{"compound": "Pd6ScSi2", "space_group": "P-62m, hexagonal", "method": "PET-MAD-S 1.6 (machine-learned potential)", "GH [GPa]": 35.54, "E_Hill [GPa]": 98.91, "elastic tensor component C11 [GPa]": 207.1, "elastic tensor component C12 [GPa]": 165.6, "elastic tensor component C13 [GPa]": 124.9, "elastic tensor component C33 [GPa]": 160.0}